Simulation summary

r2SCAN+rVV10 gives hexagonal BiBaK (P63/mmc) a V/N of 40.0 A^3/atom.